Calculated properties

According to hybrid DFT (HSE06), TiNbWRu in Pmmm, orthorhombic has a DOS within ~0.4 eV of EF of 0.507 states/eV per atom.

According to r2SCAN+D3(BJ), the (11-20) face of BaSrO₂ in P-6m2, hexagonal (t_film = 9.1 Å) has an electron affinity χ of 0.9 eV.

At the DFT (r2SCAN) level, a (010) film of IrRhAl4 (about 7 Å thick (on the ordered crystal's own axes), with Ni for the outermost Al) shows a net magnetization of 0.3 μB per atom.

At the optB88-vdW level, a Va_Sr× center in SrIrSi in P4/nmm, tetragonal (supercell size: 24 atoms, reference: pure elements) shows an energy of formation of 2.4 eV.

At the HSE12s level, FeAuZn in P4/nmm, tetragonal shows a calculated band gap Eg of 0.0 eV.

At the DFT (PBEsol) level, a neutral Co vacancy in CaCoC2O6 in R-3 (40-atom cell) shows a calculated energy of the lowest unoccupied state relative to the highest occupied state of 0.000 eV.

According to BLYP, the (001) face of CoNi₄ in I4/m, tetragonal (t_film = 3.5 Å) has a net magnetization of 0.9 μB per atom.

According to r2SCAN+SOC, the (110) surface of Nb5Pd4Au in P4/mmm (5.9 Å film) has a DOS within ~0.2 eV of EF of 0.771 states/eV per atom.

At the r2SCAN+D3(BJ)-ATM+SOC level, K₃HfTa₂O₉ in P-3m1, trigonal shows a DOS within ~0.4 eV of EF of 0.402 states/eV per atom.

According to DFT (PBEsol), the (110) face of CrCoB in Fmmm, orthorhombic (t_film = 7.1 Å) (remark: doubtful) has a surface formation energy of 3.3 J/m^2.

According to r2SCAN0, CaHF in F-43m, cubic has a calculated band gap Eg of 7.2 eV.

According to DFT (PBEsol), the (110) face of Sc₂ZrZn in P4/mmm, tetragonal (t_film = 9.0 Å) has a surface formation energy of 1.4 J/m^2.

According to DFT (PBEsol), Ca₄Ag₂Ga in R-3m, rhombohedral has a second-order elastic constant C33 of 57.22 GPa, a second-order elastic constant C44 of 19.15 GPa, a ν_VRH of 0.264, an isotropic aggregate VP of 3.878 km s⁻¹, a polycrystalline transverse sound velocity of 2.196 km s⁻¹ and an elastic Debye temperature θD of 242.2 K.

At the PBEsol+DMFT level, NbIr₅ in P2/m, monoclinic shows a max. long-lived d moment (PM state) of 0.000 μB, a maximum short-time (τ = 0) d-shell moment of 1.686 μB and a QP mass enhancement of 1.005.

According to r2SCAN+D3(BJ)-ATM, the (100) face of ZnAs₂ in P4₃2₁2, tetragonal (t_film = 8.0 Å) has a valence band maximum below the vacuum level of 4.6 eV.

According to DFT (r2SCAN), Zr substituting for Gd in GdCuO2 in P63/mmc (1 in 8) has a net spin magnetization integrated over the cell of 50 μB and a largest on-site spin moment of 6.924 μB.